DFT results

Compound & Symmetry & System & Functional & Result \\
\hline
Tm3S4 & Cmmm & - & r²SCAN+rVV10 & heat of formation -2.40 eV/atom \\
InGeAsSe & R3m & temperature: 300, bands: hse06, carriers: electrons, doping: 19 & phonons at Γ and the response to a field (r²SCAN+rVV10) & εs (AMSET input) 11.2; effective polar optical phonon energy 25 meV \\
LuTiN2 & R-3m & - & r²SCAN & atomic volume 11.2 A^3/atom \\
Ti4V2O13 & C2/c & - & r²SCAN+rVV10 & atomic volume 10.3 A^3/atom \\